optPBE-vdW gives the (1 1 0) surface of cubic TaRhCoZn (space group F-43m) (film 8.5 angstroms in thickness) an average DOS within approximately ±0.2 eV of the Fermi level of 0.647 states/eV per atom and a largest on-site spin moment of 0.000 μB. DSH predicts that a substitutional Co impurity at the Ge site (Co<sub>Ge</sub>) in α-germanium monotelluride (site fraction 1/16) has a net spin magnetisation per cell of 3 μB and a largest on-site spin moment of 2.764 μB.